First-principles data

[DFT (r2SCAN)] anti-CdI2-type Ta2C, +1.5% biaxial strain in the (11-20) plane: lattice parameter along the a axis = 3.142 angstrom, c = 5.020 angstrom, density ρ = 14.65 g/cm³, ⟨d_NN⟩ = 2.194 angstrom, shortest Ta nearest-neighbour distance = 2.194 angstrom, longest Ta–neighbour distance in the first coordination sphere = 2.222 angstrom; vs experiment: unstrained Ta2C (P-3m1): a = 3.097, c = 4.94 Å, density 15.04 g/cm³ (X-ray)
[DFT-PBEsol] Ni3PtCo2 in No. 166: lattice parameter along the a axis = 5.029 angstrom, c = 18.52 angstrom, density ρ = 12.01 g/cm³, ⟨d_NN⟩ = 2.475 angstrom
[DFT-PBEsol] Al5NiCo2 in No. 166, at 4.5 GPa: lattice parameter along the a axis = 2.674 angstrom, c = 50.62 angstrom, density ρ = 4.949 g/cm³, ⟨d_NN⟩ = 2.518 angstrom, shortest Co nearest-neighbour distance = 2.419 angstrom, longest Co–neighbour distance in the first coordination sphere = 2.674 angstrom
[r²SCAN+D3(BJ)] Sn2NbS6 in No. 12, +1.5% uniaxial strain along [001]: lattice parameter along the a axis = 13.22 angstrom, unit-cell edge length b = 3.548 angstrom, c = 8.839 angstrom, density ρ = 4.314 g/cm³, ⟨d_NN⟩ = 2.508 angstrom, shortest Nb nearest-neighbour distance = 2.471 angstrom
[DFT (r2SCAN)] Zn2LaGeC in No. 63: lattice parameter along the a axis = 3.950 angstrom, unit-cell edge length b = 12.16 angstrom, c = 7.298 angstrom, density ρ = 6.712 g/cm³, ⟨d_NN⟩ = 2.243 angstrom
[DFT (r2SCAN)] 1T-PtTe2: lattice parameter along the a axis = 4.047 angstrom, density ρ = 9.622 g/cm³, ⟨d_NN⟩ = 2.706 angstrom, shortest Te nearest-neighbour distance = 2.706 angstrom, longest Te–neighbour distance in the first coordination sphere = 2.706 angstrom; vs experiment: a = 4.023, c = 5.22 Å (CdI2 type, single crystal), density 10.16 g/cm³ (moncheite)
[hybrid DFT (HSE06)] LiNbFeSn in F-43m: lattice parameter along the a axis = 6.074 angstrom, density ρ = 8.134 g/cm³, ⟨d_NN⟩ = 2.630 angstrom, shortest Nb nearest-neighbour distance = 2.630 angstrom, longest Nb–neighbour distance in the first coordination sphere = 2.630 angstrom
[DFT-PBEsol] Al2AgPd6 in No. 69: lattice parameter along the a axis = 4.125 angstrom, unit-cell edge length b = 10.27 angstrom, c = 12.33 angstrom, density ρ = 10.18 g/cm³, ⟨d_NN⟩ = 2.601 angstrom